Simulation summary

According to PBEsol ΔSCF on r2SCAN+rVV10 geometries, a surface Ti atom (bonded to 6 N; 2.3 Å below the surface's top heavy atom; one of 12 alike) of bare TiN(111), ending in Ti (remark: its lab check passed, but had no case like this; its calibration, in a metal, may not carry over) has a Ti 2p3/2 core-electron binding energy (CEBE) from EF on a scale anchored to one measured line of 454.69 eV. According to r2SCAN ΔSCF on r2SCAN+rVV10 geometries, a surface Ti atom (bonded to 2 H and 8 Si, and to Si of the adsorbate; 0.1 Å above the adsorbate-free surface's top heavy atom) beside reacted trisilylamine (split into H8NSi3 (on Si and Ti) and H (on Si and Ti)) on bare, unpassivated (001) surface of the C54 polymorph of TiSi2 (coverage 0.64 × 10¹⁴ cm⁻²) (remark: its lab check passed, but had no case like this; the thin slab distorts; the surface is metastable, as it has a lower form; its calibration, in a metal, may not carry over; other products may be lower) has a Ti 2p3/2 core-electron binding energy (CEBE) from EF on a scale anchored to one measured line of 454.01 eV.